Computed values

rhombohedral ZrHf₅O₃ [No. 146] was studied in GGA-PBEsol, where its volume per atom equals 15 Å^3/atom.